Computed values

Hf2CoCu3Al2 (space group P3m1), Al_i (q = 0), supercell of 32 atoms by r²SCAN → density of states within about 0.4 eV of the Fermi energy 0.399 states/eV per atom
La2PtPdP2 (space group Amm2) by TM → density of states within about 0.4 eV of the Fermi energy 0.436 states/eV per atom
TaTiRh2Cu8 (space group P-4m2) by r²SCAN → density of states within about 0.4 eV of the Fermi energy 0.512 states/eV per atom, E_mix (ref. TaRhCu4 and TiRhCu4, both F-43m) -2.964 meV/atom
NbWMo6 (space group P4/mmm) by HSEsol → density of states within about 0.4 eV of the Fermi energy 0.385 states/eV per atom
Ti3Cu3O (space group Fd-3m), Ag substituting for Ti, 1 in 12 by GGA-PBEsol → density of states within about 0.4 eV of the Fermi energy 0.824 states/eV per atom
HfRh6Sn (space group P4/mmm) by r2SCAN+SOC → density of states within about 0.4 eV of the Fermi energy 0.849 states/eV per atom
Y3Ru3Ga8 (space group C2/m), Sc substituting for Y (16-fold site), 1 in 6 by r2SCAN+SOC → density of states within about 0.4 eV of the Fermi energy 0.492 states/eV per atom
RuCo3Si4 (space group P4/mmm), V_Co (q = 0) (site 1 of 2), supercell of 32 atoms by r²SCAN → density of states within about 0.4 eV of the Fermi energy 0.320 states/eV per atom, spin polarisation of the electronic states near the Fermi level 16.71 %, total magnetic moment per cell 8.971 Bohr magnetons, largest atomic spin magnetic moment 1.023 Bohr magnetons
Y8GeSe3S3 (space group R-3m), V_S (q = 0), supercell of 30 atoms by HSE → density of states within about 0.4 eV of the Fermi energy 0.397 states/eV per atom
Pd9In2Sb (space group P4/mmm) by HSEsol → density of states within about 0.4 eV of the Fermi energy 0.366 states/eV per atom
Ba3In2Ge4 (space group C2/m), Ga_Ge (next to 3 In), 1 of 12 replaced by optB88-vdW → density of states within about 0.4 eV of the Fermi energy 0.296 states/eV per atom
Ba2PdAu3Ga4 (space group P-4m2), V_Ga (q = 0) (site 2 of 3), supercell of 30 atoms by SOGGA11 → density of states within about 0.4 eV of the Fermi energy 0.563 states/eV per atom
ErCoC (space group P4_2/mmc) by r²SCAN → density of states within about 0.4 eV of the Fermi energy 0.680 states/eV per atom, spin polarisation of the electronic states near the Fermi level -49.53 %, largest atomic spin magnetic moment 2.914 Bohr magnetons
ordered PdTeSe0.5S0.5, Cl_Se in a sheet, 1 of 4 replaced by DFT-LDA → density of states within about 0.4 eV of the Fermi energy 0.475 states/eV per atom
MnAu5Cu2 (space group Pbam) by r²SCAN → density of states within about 0.4 eV of the Fermi energy 0.301 states/eV per atom, spin polarisation of the electronic states near the Fermi level -12.48 %, largest atomic spin magnetic moment 4.297 Bohr magnetons
Zr5Te6 (space group P-3m1) by r²SCAN → density of states within about 0.4 eV of the Fermi energy 0.557 states/eV per atom